Simulation summary

We ran PET-OMat-S (machine-learned potential) on hafnium cobalt phosphide (HfCo₂P₂) (space group P3̄m1, #164) and found that its lowest zone-centre optic mode frequency (negative when imaginary) is 142.1 1/cm.

When the Mg-Ni-Sn compound MgNiSn₂ (space group Cmmm, #65) is calculated with MACE-MPA-0 (machine-learned potential), the lowest zone-centre optic mode frequency (negative when imaginary) is 71.35 1/cm.

When the Co-Pt-Ni compound Co₂Pt₄Ni₃ (space group C2/m, #12) is calculated with MACE-MPA-0 (machine-learned potential), the lowest zone-centre optic mode frequency (negative when imaginary) is 62.11 1/cm.

We ran PET-MAD-S 1.6 (machine-learned potential) on the Ti-Cu-Ga compound Ti₆CuGa₂ (space group P6̄2m, #189) and found that its lowest zone-centre optic mode frequency (negative when imaginary) is 114.5 1/cm.

We ran DFT-PBEsol on Mg3Y3IrPt2 (space group P-62m) and found that its lowest zone-centre optic mode frequency (negative when imaginary) is 76.60 1/cm.

When Sc3AsTe3 (space group P21/m) is calculated with DFT-PBEsol, the lowest zone-centre optic mode frequency (negative when imaginary) is 50.45 1/cm.

When the Fe-W compound FeW₃ (space group Fm3̄m, #225) is calculated with PET-OMat-S (machine-learned potential), the lowest zone-centre optic mode frequency (negative when imaginary) is 129.7 1/cm.

We ran SevenNet-l3i5 (machine-learned potential) on the Ag-Cu-In compound Ag₂Cu₃In (space group Cm, #8) and found that its lowest zone-centre optic mode frequency (negative when imaginary) is 44.19 1/cm.

When the Mg-Au-Sn compound Mg₈Au₃Sn₂ (space group Cmmm, #65) is calculated with MACE-MPA-0 (machine-learned potential), the lowest zone-centre optic mode frequency (negative when imaginary) is 43.39 1/cm.

When MnAsSe (space group P21/c) is calculated with DFT-PBEsol, the lowest zone-centre optic mode frequency (negative when imaginary) is 85.99 1/cm.

We ran DFT-PBEsol on the Ba-Ir-Rh-In compound BaIrRh₂In₄ (space group R3̄m, #166) and found that its lowest zone-centre optic mode frequency (negative when imaginary) is 68.81 1/cm.

When KHBr₂ (space group I4/mcm, #140) is calculated with DFT-PBEsol, the lowest zone-centre optic mode frequency (negative when imaginary) is 37.15 1/cm.